DFT results

formula  space group  method  result
Lu2Co2Al  Immm  r2SCAN meta-GGA  min. optical phonon freq. at Γ (imag. as negative) 93.02 cm^-1
BaMgSbF  No. 129  r2SCAN meta-GGA  min. optical phonon freq. at Γ (imag. as negative) 63.39 cm^-1; isotropic average of the lattice thermal conductivity tensor at 300 K 3.867 W/(m·K); κ_L (⊥ c, 300 K) 4.489 W/(m·K); directionally averaged lattice thermal conductivity at 300 K without isotope scattering 3.951 W/(m·K)
MgGeTeO6  No. 149  GGA-PBEsol  min. optical phonon freq. at Γ (imag. as negative) 148.4 cm^-1; direction-averaged optical dielectric constant 3.788; orientationally averaged refractive index in the long-wavelength limit 1.946; birefringence Δn (n_e − n_o) -0.212
CsZnAs  No. 194  PET-OMat-S (machine-learned potential)  min. optical phonon freq. at Γ (imag. as negative) 33.92 cm^-1